Simulation summary

We ran r²SCAN on Mg5Ag (P-6m2) and found that its enthalpy of formation is -0.03 eV atom⁻¹.
We ran r²SCAN on sodium germanate (Na₂GeO₃) (Cmc2₁) and found that its enthalpy of formation is -1.95 eV atom⁻¹.
When La2TiIrO6 (P21/c) is calculated with r²SCAN, the enthalpy of formation is -2.88 eV atom⁻¹.
We ran r²SCAN on Th₃Co (Pnma) and found that its enthalpy of formation is -0.10 eV atom⁻¹.